First-principles data

formula & space group & functional & offset of the lowest direct gap above the band gap computed with DD-r²SCANH [eV] \\
\hline
Mg$_4$TeSe$_2$S & Pmm2, No. 25 & DD-r2SCANH with spin-orbit coupling & 0.00 \\
Bi2Hg3OF10 & P1 & DD-r2SCANH with spin-orbit coupling & 0.00 \\